Mg8PtBi2 (space group C2/m) by r²SCAN → wavelength (dip in reflectance) 630 nm, reflectance (dip in reflectance) 52 %
trigonal La₂YAs₃ (space group P-3m1, No. 164) by r2SCAN+rVV10 → wavelength (dip in reflectance) 520 nm, reflectance (dip in reflectance) 32 %
ScFe4Zn8 (space group I4/mmm) by r²SCAN → wavelength (dip in reflectance) 650 nm, reflectance (dip in reflectance) 52 %
hexagonal Nb₄AuSnB₂ (space group P-6m2, No. 187) by r²SCAN → wavelength (dip in reflectance) 570 nm, reflectance (dip in reflectance) 47 %
La2PTe (space group R3m) by r2SCAN+rVV10 → wavelength (dip in reflectance) 740 nm, reflectance (dip in reflectance) 18 %
trigonal LaCuI (space group P-3m1, No. 164) by r2SCAN+rVV10 → wavelength (dip in reflectance) 580 nm, reflectance (dip in reflectance) 16 %
orthorhombic Ca₃Rh₄Sb₄ (space group Immm, No. 71) by r²SCAN → wavelength (dip in reflectance) 530 nm, reflectance (dip in reflectance) 44 %
Sc5S6 (space group C2/m) by r²SCAN → wavelength (dip in reflectance) 560 nm, reflectance (dip in reflectance) 6 %